Simulation summary

- gaseous TiEt4, name: tetraethyltitanium: G0W0@ωB97X-D3(BJ)//ωB97X-D3(BJ) (remark: not checked against measurements) electron binding energy of occupied level 7, numbered downward from the highest with degenerate levels taken together 14.2 eV, electron binding energy of occupied level 8, numbered downward from the highest with degenerate levels taken together 14.5 eV, electron binding energy of occupied level 9, numbered downward from the highest with degenerate levels taken together 14.9 eV, electron binding energy of occupied level 10, numbered downward from the highest with degenerate levels taken together 15.2 eV, electron binding energy of occupied level 11, numbered downward from the highest with degenerate levels taken together 19.6 eV, electron binding energy of occupied level 12, numbered downward from the highest with degenerate levels taken together 23.5 eV